Simulation summary

Compound & System & Functional & Remark & Result \\
\hline
polar o-ZrO2 with 6.25% of the cations replaced by Al and 1.56% of the O sites left vacant as compensation & (111) layer strained biaxially by +1%, random alloy modelled by a single Zr30Al2O63 SQS, no domain walls, long axis as 1 and polarization direction as 3, fluorite taken as the nonpolar reference & r2SCAN & not checked against measurements & stiffness coefficient C11 264 GPa; stiffness coefficient C22 359 GPa; stiffness coefficient C33 379 GPa; stiffness coefficient C23 125 GPa; stiffness coefficient C13 79 GPa; stiffness coefficient C12 97 GPa \\
polar o-HfO2 co-doped on the cation sublattice with Sc (6.25%) and Ta (6.25%) & no applied stress, random alloy modelled by one Hf28Sc2Ta2O64 SQS, single-domain, axis convention: 1 the longest axis, 3 parallel to P on the fluorite-referenced branch & r2SCAN & not checked against measurements & stiffness coefficient C11 375 GPa; stiffness coefficient C22 412 GPa; stiffness coefficient C33 405 GPa; stiffness coefficient C23 131 GPa; stiffness coefficient C13 106 GPa; stiffness coefficient C12 142 GPa \\
wurtzite-structure AlN containing 8.33 at.% zinc and 8.33 at.% zirconium relative to total cations & (0001) film, equibiaxial strain -3%, one SQS realization (Al40Zn4Zr4N48), single polarization domain & PBEsol & not checked against measurements & stiffness coefficient C11 374 GPa; stiffness coefficient C12 175 GPa; stiffness coefficient C13 124 GPa; stiffness coefficient C33 372 GPa; stiffness coefficient C44 78 GPa \\
polar orthorhombic (Pca21) Hf0.5Zr0.5O2 with Ba on 3.12% of the cation sites and compensating vacancies on 1.56% of the O sites & stress-free, one quasi-random Zr16Hf15BaO63 cell, single domain, axis 1 the long one and 3 along the polarization as counted from fluorite & r2SCAN & not checked against measurements & stiffness coefficient C11 348 GPa; stiffness coefficient C22 364 GPa; stiffness coefficient C33 369 GPa; stiffness coefficient C23 119 GPa; stiffness coefficient C13 101 GPa; stiffness coefficient C12 129 GPa \\
Ge-substituted wurtzite GaN (cation-site fraction 18.8%) with compensating cation vacancies (cation-site fraction 6.25%) & σ = 0, monodomain, single SQS configuration, Ga36Ge9N48 & r2SCAN+rVV10 & not checked against measurements & stiffness coefficient C11 327 GPa; stiffness coefficient C12 118 GPa; stiffness coefficient C13 85 GPa; stiffness coefficient C33 357 GPa; stiffness coefficient C44 88 GPa \\
polar orthorhombic (space group No. 29) ZrO2 with Sn on 3.12% of cation sites and uncompensated V_O on 3.12% of the O sublattice & no applied stress, random alloy modelled by one Zr31SnO62 SQS, single-domain, axis convention: 1 the longest axis, 3 parallel to P on the fluorite-referenced branch & LDA & not checked against measurements & stiffness coefficient C11 371 GPa; stiffness coefficient C22 356 GPa; stiffness coefficient C33 339 GPa; stiffness coefficient C23 119 GPa; stiffness coefficient C13 117 GPa; stiffness coefficient C12 151 GPa \\
polar orthorhombic (Pca21) Hf0.5Zr0.5O2 with Ge on 6.25% of the cation sites & (001) film at 0% biaxial strain, one quasi-random Hf15Zr15Ge2O64 cell, single domain, axis 1 the long one and 3 along the polarization as counted from fluorite & PBEsol & not checked against measurements & stiffness coefficient C11 310 GPa; stiffness coefficient C22 372 GPa; stiffness coefficient C33 375 GPa; stiffness coefficient C23 130 GPa; stiffness coefficient C13 97 GPa; stiffness coefficient C12 122 GPa \\
wurtzite AlN with Ti on 8.33% of the cation sites and C on 8.33% of the anion sites & σ = 0, monodomain, single SQS configuration, Al44Ti4C4N44 & r2SCAN & not checked against measurements & stiffness coefficient C11 384 GPa; stiffness coefficient C12 142 GPa; stiffness coefficient C13 115 GPa; stiffness coefficient C33 331 GPa; stiffness coefficient C44 118 GPa \\
polar orthorhombic (Pca21) HfO2 with Si on 6.25% of the cation sites and uncompensated vacancies on 3.12% of the O sites & stress-free, one quasi-random Hf30Si2O62 cell, single domain, axis 1 the long one and 3 along the polarization as counted from fluorite & r2SCAN & not checked against measurements & stiffness coefficient C11 342 GPa; stiffness coefficient C22 389 GPa; stiffness coefficient C33 377 GPa; stiffness coefficient C23 134 GPa; stiffness coefficient C13 100 GPa; stiffness coefficient C12 138 GPa \\
wurtzite AlN with Ca on 16.7% of the cation sites and Ta on 8.33% of the cation sites & stress-free, one quasi-random Al36Ca8Ta4N48 cell, single domain & r2SCAN+rVV10 & not checked against measurements & stiffness coefficient C11 289 GPa; stiffness coefficient C12 126 GPa; stiffness coefficient C13 113 GPa; stiffness coefficient C33 250 GPa; stiffness coefficient C44 83 GPa \\
La-doped wurtzite Al0.67Sc0.33N with La on 16.7% of cation sites & (0001) film, equibiaxial strain +3%, one SQS realization (Al24Sc16La8N48), single polarization domain & LDA & not checked against measurements & stiffness coefficient C11 198 GPa; stiffness coefficient C12 119 GPa; stiffness coefficient C13 114 GPa; stiffness coefficient C33 153 GPa; stiffness coefficient C44 86 GPa \\
wurtzite GaN with Zn on 16.7% of the cation sites and Ta on 8.33% of the cation sites & stress-free, one quasi-random Ga36Zn8Ta4N48 cell, single domain & HSE06 & not checked against measurements & stiffness coefficient C11 321 GPa; stiffness coefficient C12 129 GPa; stiffness coefficient C13 101 GPa; stiffness coefficient C33 337 GPa; stiffness coefficient C44 86 GPa \\